Simulation summary

[DFT-LDA] La2SbTe (P4/mmm) (remark: without LO-TO splitting): highest optical phonon frequency at Γ = 158 cm⁻¹
[HSE06 hybrid DFT] MoAlSi (Fdd2, No. 43): calculated bandgap energy = 0.00 eV
[optB88-vdW] MgGeTe2 (R-3m, No. 166): lowest Γ-point phonon frequency excluding acoustic modes (imaginary reported as negative) = 55.98 cm⁻¹
[SevenNet-0 (machine-learned potential)] Cu2HgPbS4 (I-42m), at 1 GPa: mean atomic volume = 22.5 A^3/atom
[r2SCAN meta-GGA] theta-MnN, +3% uniaxial strain along [110]: net magnetization = 0.00 Bohr magnetons per atom
[mTASK] B2 CoFe, -1% biaxial strain in the (111) plane: electronic DOS in a window of about ±0.2 eV centered on the Fermi energy = 0.165 states/eV per atom, mean Fermi velocity ⟨vF⟩ = 11.24 10⁵ m/s, DOS spin polarization near EF = 39.25 %, largest single-site spin moment (m_max) = 3.124 Bohr magnetons [experiment: unstrained CoFe (Pm-3m): ordered moment = 2.8 μB (for Fe, ordered alloy, approximate, neutron diffraction and magnetization)]
[GGA-PBEsol] AgIn (P21/m): electronic DOS in a window of about ±0.2 eV centered on the Fermi energy = 0.305 states/eV per atom, mean Fermi velocity ⟨vF⟩ = 10.78 10⁵ m/s, orientationally averaged unscreened plasma frequency = 7.651 eV, direction-averaged ρλ = 10.45 10⁻¹⁶ Ω m²
[PET-OMat-S (machine-learned potential)] ScTiCo4 (F-43m, No. 216): mean atomic volume = 12.9 A^3/atom